| Compound | System | Functional | Remark | Result |
|---|---|---|---|---|
| bare Ru(0001) | reaction Hf(NMe2)4 → C8H23HfN4* + H* (by C-H scission; Hf(NMe2)4 = tetrakis(dimethylamido)hafnium) at a full inhibitor layer of chlorotrimethylsilane (bound by SiMe3Cl → SiC3H8Cl* + ½ H2; 1.9 per nm²), 1.57 nm² cell | r2SCAN+rVV10 | not checked against measurements; other bonds change too; the inhibitors move aside, over an unknown barrier | E(adsorbed products) − E(separated reactants) -2.50 eV |
| OH-terminated amorphous SiO$_2$ (4.1 OH nm⁻²) | reaction O-H* + Hf(MeCp)2Me(OMe) → O-Hf(MeCp)2Me* + MeOH (Hf(MeCp)2Me(OMe) = methoxo(methyl)bis(methylcyclopentadienyl)hafnium) at a full inhibitor layer of (dimethylamino)trimethylsilane (bound by SiMe3(NMe2) + H* → SiC3H9* + C2H7N; 2.8 per nm²), supercell area of 1.45 nm² | r2SCAN+rVV10 | not checked against measurements; one patch of a glass that a learned potential made; the slab has a lower form | reaction energy to the fully separated products, referenced to the separated reactants 1.62 eV |